Simulation summary

[rev-vdW-DF2] P adsorbed on Rh(111), 1.8 P atoms/nm², most stable site: lowest of the three vibrational frequencies of P (host atoms fixed) = 233 cm⁻¹, vibrational wavenumber of P in the frozen host (intermediate mode of three) = 234 cm⁻¹, largest of the three phosphorus vibration frequencies in the rigid-lattice approximation = 355 cm⁻¹
[rev-vdW-DF2] transition state of phosphorus in-diffusion at the scandium-terminated ScSi(010) surface, axes c < a < b, 1.7 P atoms/nm², between its most stable site on the surface and that 2.15 to 4.3 Å deep (remark: run without spin, though it may be magnetic; the saddle leads to a state with a displaced host atom): frequency ν of the softer of the two P vibrations perpendicular to the diffusion path, host held fixed = 343 cm⁻¹, vibrational wavenumber of P in the frozen host (upper of two modes normal to the path) = 397 cm⁻¹